| Formula | Case | Theory | Remark | Result |
|---|---|---|---|---|
| a-In$_{2}$O$_{3}$ | In atom (bonded to 6 O at 2.12 to 2.34 Å), defect-free, quenched sample 7 | LAK on r2SCAN geometries | such values missed their lab check, which had only other elements; a learned potential made the glass | C_Q (e²qQ/h) of ¹¹⁵In 150 MHz |
| indium zinc oxide (amorphous, 5 In per 1 Zn) | In atom (bonded to 5 O; 3.31 Å from the defect) at an O vacancy holding two H (charge +2; as one H on metal and a hydroxyl; the missing O was bonded to 2 In and 1 Zn; nearest metals Zn at 1.8 Å, In at 2.2 Å, In at 2.5 Å, In at 3.4 Å and In at 3.4 Å) | HSE06 on r2SCAN geometries | such values missed their lab check, which had only other elements; a learned potential made the glass; the sign means little, as η is near 1 | C_Q (e²qQ/h) of ¹¹⁵In 191 MHz |
| amorphous In-Ga-Zn oxide (In:Ga:Zn = 5:1:3) | In atom (with a share of the trapped electrons; neighbours O at 2.12, 2.13, 2.15 and 2.36 Å; nearest metal In at 2.90 Å; 1.72 Å from the defect) at an O vacancy holding one H (charge -1; as H on metal; the missing O was bonded to 4 In; nearest metals In at 1.7 Å, In at 1.8 Å, In at 2.2 Å, In at 2.4 Å and Zn at 3.2 Å) | HSE06 on r2SCAN geometries | such values missed their lab check, which had only other elements; a learned potential made the glass; it may ionize in a larger cell; metals trap two of the electrons, and in HSE06 such forms are almost never as stable as charge +1 | C_Q (e²qQ/h) of ¹¹⁵In -198 MHz; EFG asymmetry parameter η 0.43 |
| amorphous InGaZnO_x (In/Ga/Zn molar ratio 3/2/1) | In atom (with a share of the trapped electrons; neighbours O at 2.05, 2.09 and 2.23 Å; nearest metal Ga at 2.62 Å; 2.1 Å from the defect) at an O vacancy holding one H (charge -1; as H on metal; the missing O was bonded to 2 In, 1 Ga and 1 Zn; nearest metals Ga at 2.1 Å, In at 2.1 Å, Zn at 2.5 Å, In at 2.5 Å and In at 3.6 Å) | HSE06 on r2SCAN geometries | such values missed their lab check, which had only other elements; a learned potential made the glass; metals trap two of the electrons, and in HSE06 such forms are almost never as stable as charge +1; includes a lasting rearrangement of the glass | C_Q (e²qQ/h) of ¹¹⁵In -442 MHz; EFG asymmetry parameter η 0.68 |
| amorphous InGaZnO_x (In/Ga/Zn molar ratio 2/3/1) | In atom (bonded to 5 O and 1 H; to 6 O without the defect; 2.25 Å from the defect) at an O vacancy holding one H (charge +1; as H on metal; the missing O was bonded to 1 In and 2 Ga; nearest metals Ga at 1.8 Å, In at 2.2 Å, Ga at 2.5 Å, Ga at 3.4 Å and Ga at 3.8 Å) | r²SCAN | such values missed their lab check, which had only other elements; a learned potential made the glass | C_Q (e²qQ/h) of ¹¹⁵In 142 MHz; EFG asymmetry parameter η 0.72 |
| amorphous In-Ga oxide (In:Ga = 2:1) | In atom (bonded to 6 O at 2.11 to 2.31 Å), defect-free, quenched sample 5 | LAK on r2SCAN geometries | such values missed their lab check, which had only other elements; a learned potential made the glass | C_Q (e²qQ/h) of ¹¹⁵In 167 MHz |
| amorphous InGaZnO_x (In/Ga/Zn molar ratio 2/1/2) | In atom (bonded to 5 O; to 6 O without the defect; 2.61 Å from the defect) at an O vacancy (charge +2; the missing O was bonded to 2 In, 1 Ga and 1 Zn; nearest metals Ga at 1.6 Å, Zn at 2.1 Å, In at 2.6 Å, In at 2.8 Å and Zn at 3.4 Å) | HSE06 on r2SCAN geometries | such values missed their lab check, which had only other elements; a learned potential made the glass | C_Q (e²qQ/h) of ¹¹⁵In -233 MHz |
| indium zinc oxide (amorphous, 1 In per 1 Zn) | In atom (bonded to 5 O; 2.62 Å from the defect) at interstitial H (charge -1; as a hydroxyl; nearest metals In at 2.6 Å, In at 2.7 Å, In at 3.2 Å, In at 3.2 Å and In at 3.4 Å) | LAK on r2SCAN geometries | such values missed their lab check, which had only other elements; a learned potential made the glass; it may ionize in a larger cell; metals trap two of the electrons, and in HSE06 such forms are almost never as stable as charge +1 | C_Q (e²qQ/h) of ¹¹⁵In -149 MHz |
| indium zinc oxide (amorphous, 1 In per 2 Zn) | In atom (bonded to 4 O; to 5 O without the defect; 3.43 Å from the defect) at interstitial H (charge +1; as a hydroxyl; nearest metals Zn at 2.2 Å, In at 2.5 Å, In at 2.7 Å, Zn at 2.8 Å and Zn at 2.9 Å) | r²SCAN | such values missed their lab check, which had only other elements; a learned potential made the glass | C_Q (e²qQ/h) of ¹¹⁵In 254 MHz; EFG asymmetry parameter η 0.84 |
| amorphous In-Ga-Zn oxide (In:Ga:Zn = 2:1:3) | In atom (bonded to 5 O at 2.05 to 2.28 Å), defect-free, quenched sample 4 | r2SCAN with semicore states | such values missed their lab check, which had only other elements; a learned potential made the glass | C_Q (e²qQ/h) of ¹¹⁵In -267 MHz |
| amorphous In-Ga oxide (In:Ga = 1:5) | In atom (bonded to 5 O; to 4 O without the defect; 3.99 Å from the defect) at interstitial H (charge -1; as H on metal; nearest metals Ga at 1.7 Å, In at 1.8 Å, Ga at 2.3 Å, In at 2.8 Å and Ga at 3.6 Å) | r²SCAN | such values missed their lab check, which had only other elements; a learned potential made the glass; usually not the lowest form at this charge | C_Q (e²qQ/h) of ¹¹⁵In 253 MHz; EFG asymmetry parameter η 0.84 |
| indium gallium oxide (amorphous, 1 In per 2 Ga) | In atom (bonded to 6 O; 3.67 Å from the defect) at interstitial H (charge -1; as a hydroxyl; nearest metals Ga at 2.5 Å, Ga at 2.5 Å, Ga at 2.5 Å, Ga at 2.6 Å and In at 2.8 Å) | r²SCAN | such values missed their lab check, which had only other elements; a learned potential made the glass; metals trap two of the electrons, and in HSE06 such forms are almost never as stable as charge +1; includes a lasting rearrangement of the glass | C_Q (e²qQ/h) of ¹¹⁵In -164 MHz; EFG asymmetry parameter η 0.60 |
| indium gallium oxide (amorphous, 3 In per 1 Ga) | In atom (bonded to 6 O at 2.07 to 2.35 Å), defect-free, quenched sample 5 | r2SCAN with semicore states | such values missed their lab check, which had only other elements; a learned potential made the glass | C_Q (e²qQ/h) of ¹¹⁵In -224 MHz |
| amorphous In-Ga-Zn oxide (In:Ga:Zn = 1:2:1) | In atom (bonded to 6 O at 2.12 to 2.23 Å), defect-free, quenched sample 5 | LAK on r2SCAN geometries | such values missed their lab check, which had only other elements; a learned potential made the glass | C_Q (e²qQ/h) of ¹¹⁵In 175 MHz |
| amorphous In-Ga-Zn oxide (In:Ga:Zn = 4:1:1) | In atom (neighbours O at 2.11, 2.15, 2.25, 2.30 and 2.55 Å; H at 1.80 Å; nearest metal In at 3.15 Å; 1.8 Å from the defect) at an O vacancy holding one H (charge -1; as H on metal; the missing O was bonded to 4 In; nearest metals In at 1.9 Å, In at 1.9 Å, In at 2.2 Å, In at 2.7 Å and In at 3.9 Å) | r²SCAN | such values missed their lab check, which had only other elements; a learned potential made the glass; it may ionize in a larger cell; metals trap two of the electrons, and in HSE06 such forms are almost never as stable as charge +1 | C_Q (e²qQ/h) of ¹¹⁵In -300 MHz; EFG asymmetry parameter η 0.82 |
| amorphous In-Ga-Zn oxide (In:Ga:Zn = 4:2:3) | In atom (bonded to 6 O; 3.73 Å from the defect) at an O vacancy holding one H (charge -1; as H on metal; the missing O was bonded to 3 In and 1 Zn; nearest metals In at 2.0 Å, In at 2.0 Å, Zn at 2.3 Å, In at 2.7 Å and Zn at 3.2 Å) | r²SCAN | such values missed their lab check, which had only other elements; a learned potential made the glass; it may ionize in a larger cell; metals trap two of the electrons, and in HSE06 such forms are almost never as stable as charge +1 | C_Q (e²qQ/h) of ¹¹⁵In -206 MHz; EFG asymmetry parameter η 0.12 |
| indium zinc oxide (amorphous, 2 In per 1 Zn) | In atom (bonded to 6 O; 3.32 Å from the defect) at an O vacancy holding one H (charge -1; as H on metal; the missing O was bonded to 3 In; nearest metals In at 1.7 Å, In at 1.9 Å, In at 2.2 Å, In at 3.3 Å and In at 3.7 Å) | LAK on r2SCAN geometries | such values missed their lab check, which had only other elements; a learned potential made the glass; it may ionize in a larger cell; metals trap two of the electrons, and in HSE06 such forms are almost never as stable as charge +1 | C_Q (e²qQ/h) of ¹¹⁵In 187 MHz |
| indium gallium oxide (amorphous, 1 In per 1 Ga) | In atom (bonded to 5 O at 2.08 to 2.26 Å) (the higher in coupling of 2 such), defect-free, quenched sample 8 | r2SCAN with semicore states | such values missed their lab check, which had only other elements; a learned potential made the glass | C_Q (e²qQ/h) of ¹¹⁵In 273 MHz |
| amorphous In-Ga-Zn oxide (In:Ga:Zn = 1:3:2) | In atom (neighbours O at 2.03, 2.15, 2.24, 2.35 and 2.53 Å; H at 1.88 Å; nearest metal Zn at 3.10 Å; 1.86 Å from the defect) at an O vacancy holding one H (charge +1; as H on metal; the missing O was bonded to 2 In and 1 Ga; nearest metals In at 1.9 Å, In at 2.1 Å, Ga at 2.8 Å, Zn at 3.3 Å and Ga at 3.4 Å) | HSE06 on r2SCAN geometries | such values missed their lab check, which had only other elements; a learned potential made the glass | C_Q (e²qQ/h) of ¹¹⁵In -284 MHz; EFG asymmetry parameter η 0.41 |
| amorphous InGaZnO_x (In/Ga/Zn molar ratio 2/2/1) | In atom (bonded to 5 O; 2.80 Å from the defect) at interstitial H (charge -1; as a hydroxyl; nearest metals In at 2.6 Å, Ga at 2.7 Å, In at 2.8 Å, Ga at 2.8 Å and In at 2.8 Å) | HSE06 on r2SCAN geometries | such values missed their lab check, which had only other elements; a learned potential made the glass; metals trap two of the electrons, and in HSE06 such forms are almost never as stable as charge +1; includes a lasting rearrangement of the glass | C_Q (e²qQ/h) of ¹¹⁵In 185 MHz |
| amorphous In-Ga-Zn oxide (In:Ga:Zn = 10:1:1) | In atom (bonded to 5 O; 2.87 Å from the defect) at interstitial H (charge +1; as a hydroxyl; nearest metals In at 2.8 Å, Zn at 2.8 Å, In at 2.9 Å, Ga at 3.4 Å and In at 3.7 Å) | LAK on r2SCAN geometries | such values missed their lab check, which had only other elements; a learned potential made the glass; includes a lasting rearrangement of the glass | C_Q (e²qQ/h) of ¹¹⁵In -269 MHz |
| amorphous InGaZnO_x (In/Ga/Zn molar ratio 3/1/1) | In atom (bonded to 6 O at 2.12 to 2.53 Å), defect-free, quenched sample 7 | LAK on r2SCAN geometries | such values missed their lab check, which had only other elements; a learned potential made the glass | C_Q (e²qQ/h) of ¹¹⁵In 212 MHz |
| melt-quenched amorphous InGaZnO$_{4}$ (quench rate 3 K/ps) | In atom (bonded to 5 O; 3.73 Å from the defect) at an O vacancy holding two H (charge 0; as two H on metals; the missing O was bonded to 2 In and 2 Zn; nearest metals In at 2.0 Å, Zn at 2.0 Å, Zn at 2.2 Å, In at 2.7 Å and Ga at 3.3 Å) | HSE06 on r2SCAN geometries | such values missed their lab check, which had only other elements; a learned potential made the glass | C_Q (e²qQ/h) of ¹¹⁵In -204 MHz |
| amorphous InGaZnO_x (In/Ga/Zn molar ratio 1/3/6) | In atom (bonded to 5 O at 2.05 to 2.17 Å), defect-free, quenched sample 8 | LAK on r2SCAN geometries | such values missed their lab check, which had only other elements; a learned potential made the glass | C_Q (e²qQ/h) of ¹¹⁵In -147 MHz |